Simulation summary

| Formula | Symmetry | Case | Method | Net spin on the atom (in its Voronoi cell) [electrons] |
|---|---|---|---|---|
| alpha-quartz SiO2 | P3221 | interstitial Fe, charge +2, spin 2, about C1 symmetry, nucleus: Si with 4 O at 1.60 to 1.68 Å, 3.6 Å from the atom with the most spin | PBEsol on HSE06 geometries | 0.003 |